Formula  Space group  Method  Result
AlAuC₂N₄  C2/m, No. 12  DFT-PBE  lattice constant a 9.767 Å; lattice constant b 3.167 Å; lattice constant c 6.372 Å; density 5.135 g/cm³; mean distance to the nearest neighbour 1.421 Å; β of the conventional cell 94.06 °
MoWS₃Se  Cm, No. 8  PBE+D3(BJ)  volume 17.9 Å³ per atom